Crystal	Symmetry	Functional	Result
NaTlZn2S4	R-3m	r²SCAN	calculated least direct gap 1.54 eV
CsPS3	Immm	HSE06	calculated least direct gap 2.99 eV
Na3LiRe4O16	P-1	HSE06	calculated least direct gap 6.16 eV; calculated band gap with spin-orbit coupling 6.06 eV; density 4.40 g/cm³; energy above competing phases 7 meV/atom
Tl3SnF5	Cmcm	HSE06	calculated least direct gap 3.59 eV
Ra2MgPoO6	Fm-3m	HSE06	calculated least direct gap 1.79 eV
Cr2WMoO8	C2	r²SCAN	calculated least direct gap 0.40 eV
Rb2MgCrF6	Pmc21	r²SCAN+U	calculated least direct gap 2.09 eV
KHCO3	P21/c	HSE06	calculated least direct gap 7.20 eV
Ag2Pb2O3	P-1	HSE06	calculated least direct gap 1.45 eV
L21 Ru2TiSn	-	r²SCANh	calculated least direct gap 0.68 eV; density 10.12 g/cm³
Ba3BiO3Br3	Pnma	HSE06	calculated least direct gap 4.98 eV
Pb2HfTiO6	R3m	HSE06	calculated least direct gap 3.95 eV; density 9.18 g/cm³; energy above competing phases 39 meV/atom